| Compound | Space group | Case | Method | Result |
|---|---|---|---|---|
| OH-terminated m-HfO$_{2}$(001) (7.6 bridging OH nm⁻²) | - | O atom (bonded to H and O; accepting an H bond from O, donating an H bond to O) of intact adsorbed H2O2, areal coverage of 0.95 per square nanometer | r2SCAN on r2SCAN+rVV10 geometries | ground-state Bader charge of O -0.62 e |
| monoclinic O$_{2}$Zr | No. 14 | Re incorporated on the Zr sublattice ($\mathrm{Re_{Zr}}$), charge state +3 | r2SCAN | Bader charge of one O atom 1.8 Å from the defect center -1.02 e; O Bader charge averaged over 2 atoms of the type with the lower signed value among 2 types 1.9 Å from the defect center -1.14 e; q$_{Bader}$(O) for one atom 1.9 Å from the defect center (higher of 2 distinct values at this distance) -1.04 e; Bader charge of one O atom 2.0 Å from the defect center -1.16 e; avg. Bader charge (2 O sites, 2.2 Å from defect center) -1.25 e; Bader charge of one Zr atom 3.4 Å from the defect center 2.67 e |